Calculated properties

ZrMnP (space group Pnma) was studied in DFT-r2SCAN, where its mean phonon frequency (Zr) equals 188 cm-1, its mean phonon frequency (Mn) equals 216 cm-1 and its mean phonon frequency (P) equals 320 cm-1. Within r²SCAN+U, K2FeF5 (space group Pnma) is found to have a mean phonon frequency (K) of 123 cm-1, a mean phonon frequency (Fe) of 284 cm-1 and a mean phonon frequency (F) of 261 cm-1. monoclinic FeNbO4 (space group P2/c) was studied in r²SCAN+U, where its mean phonon frequency (Fe) equals 238 cm-1, its mean phonon frequency (Nb) equals 245 cm-1 and its mean phonon frequency (O) equals 443 cm-1. Within DFT-r2SCAN, CrN (space group Cmcm) is found to have a mean phonon frequency (Cr) of 291 cm-1 and a mean phonon frequency (N) of 555 cm-1. Within r²SCAN+U, HoVO3 (space group Pnma) is found to have a mean phonon frequency (Ho) of 130 cm-1, a mean phonon frequency (V) of 314 cm-1 and a mean phonon frequency (O) of 433 cm-1. Th(AsO4)F (space group C2/m) was studied in DFT-r2SCAN, where its mean phonon frequency (Th) equals 128 cm-1, its mean phonon frequency (As) equals 344 cm-1, its mean phonon frequency (O) equals 435 cm-1 and its mean phonon frequency (F) equals 255 cm-1. Within r²SCAN+rVV10, HgCdTeSe (space group R3m) is found to have a mean phonon frequency (Hg) of 61 cm-1, a mean phonon frequency (Cd) of 92 cm-1, a mean phonon frequency (Te) of 112 cm-1 and a mean phonon frequency (Se) of 138 cm-1. CaP4O11 (space group P2_1/c) was studied in DFT-r2SCAN, where its mean phonon frequency (Ca) equals 228 cm-1, its mean phonon frequency (P) equals 636 cm-1 and its mean phonon frequency (O) equals 528 cm-1. In3GeO6 (space group Cmc2_1) was studied in DFT-r2SCAN, where its mean phonon frequency equals 305 cm-1, its Debye temperature of the mean phonon frequency equals 585 K, its widest phonon gap equals 117 cm-1, its zero point energy equals 56.7 meV/atom and its isochoric specific heat at 298 K equals 0.396 J/(g K). Within r²SCAN+rVV10, In3AlSb4 (space group P-43m) is found to have a mean phonon frequency (In) of 116 cm-1, a mean phonon frequency (Al) of 264 cm-1 and a mean phonon frequency (Sb) of 122 cm-1. Within r²SCAN+U, orthoferrite YFeO3 is found to have a mean phonon frequency (Y) of 179 cm-1, a mean phonon frequency (Fe) of 258 cm-1 and a mean phonon frequency (O) of 413 cm-1. Ba3V2O3S4 (space group P6_3) was studied in DFT-r2SCAN, where its mean phonon frequency (Ba) equals 88 cm-1, its mean phonon frequency (V) equals 299 cm-1, its mean phonon frequency (O) equals 407 cm-1 and its mean phonon frequency (S) equals 215 cm-1. HgCd2S3 (space group Cc) was studied in r²SCAN+rVV10, where its mean phonon frequency (Hg) equals 56 cm-1, its mean phonon frequency (Cd) equals 99 cm-1 and its mean phonon frequency (S) equals 248 cm-1. Li2UBr6 (space group C2/m) was studied in r²SCAN+U, where its mean phonon frequency (Li) equals 198 cm-1, its mean phonon frequency (U) equals 98 cm-1 and its mean phonon frequency (Br) equals 91 cm-1. Within r²SCAN+U, Ca2V3O8 (space group C2/m) is found to have a mean phonon frequency (Ca) of 226 cm-1, a mean phonon frequency (V) of 304 cm-1 and a mean phonon frequency (O) of 440 cm-1. La2ScAlO6 (space group P2_1/c) was studied in DFT-r2SCAN, where its mean phonon frequency (La) equals 129 cm-1, its mean phonon frequency (Sc) equals 320 cm-1, its mean phonon frequency (Al) equals 410 cm-1 and its mean phonon frequency (O) equals 407 cm-1.